Calculated properties

crystal	space group	functional	remark	intrinsic conductivity normalised by the relaxation time τ at room temperature [×10¹⁸ per Ω m s]	intrinsic conductivity normalised by the relaxation time τ at 600 K [×10¹⁸ per Ω m s]	intrinsic conductivity normalised by the relaxation time τ at 900 K [×10¹⁸ per Ω m s]
NiSi64	P-43m	r2SCAN+SOC	The undoped crystal's own electrons and holes change the coefficient by 10 μV/K or more up to 10¹⁸ per cm³ at 600 K and up to 10¹⁹ at 900 K, and the second set's often at heavier doping and lower temperature too. Those values, of which some even have their sign reversed, hang on the gap, and on giving electrons and holes the same relaxation time. HSE06 gives these bands a gap of 0.98 eV	7.3e-05	0.040	0.40